First-principles data

When Bi1 S3 Sb2 Sc1 Te3 (space group Pm, No. 6) is calculated with rev-vdW-DF2, the volume is 28.6 Å³ per atom.
When Fe4IrMnSi2 (space group P-4m2) is calculated with r2SCAN (remark: doubtful), the volume is 11.8 Å³ per atom.